Computed values

* MoCr₇Sr₈O₃₂(111) slab (P1), spin-paired calculation: DFT-r2SCAN specific surface energy 0.4 J/m2
* NbFeSe₃(112̄2) slab (P3̄1c): r2SCAN+rVV10 (remark: perhaps lowered by a distortion) specific surface energy 0.5 J/m2
* NaNbO2 (P63/mmc), (0001) surface: DFT-r2SCAN (remark: may be polar) specific surface energy 1.9 J/m2
* CdSiAsP(001) slab (Cc): r2SCAN+rVV10 specific surface energy 0.8 J/m2
* GaHgSbTe(011̄5) slab (R3m): r2SCAN+rVV10 specific surface energy 0.5 J/m2
* YCs₃Te₃(110) slab (C2/m): DFT-r2SCAN specific surface energy 0.2 J/m2
* Cd₂Hg₂MgSe₅(301̄) slab (C2): r2SCAN+rVV10 specific surface energy 0.4 J/m2
* InCdAgS₃(103) slab (I4̄2d): r2SCAN+rVV10 specific surface energy 0.6 J/m2
* SnTi₃(110) slab (Cmcm): DFT-r2SCAN specific surface energy 1.5 J/m2
* SrRb₂Br₄(021) slab (Pbam): r2SCAN+rVV10 specific surface energy 0.3 J/m2
* FeCd₃Hg₈Te₁₂(100) slab (P1): r2SCAN+rVV10 specific surface energy 0.3 J/m2
* InSc₅(131) slab (Cmmm): DFT-r2SCAN specific surface energy 1.2 J/m2
* NbSi₁₅B₈P₈(221) slab (C2): DFT-r2SCAN (remark: may be polar) specific surface energy 1.6 J/m2
* Ga₂Rb₂Sb₂O₇(0001) slab (P3̄m1): DFT-r2SCAN specific surface energy 0.2 J/m2
* epsilon-FeSi(210) slab, spin-paired calculation: DFT-r2SCAN specific surface energy 3.0 J/m2
* Mn₁₀Si₃Sb₃(101̄1) slab (P6̄2m): DFT-r2SCAN specific surface energy 0.8 J/m2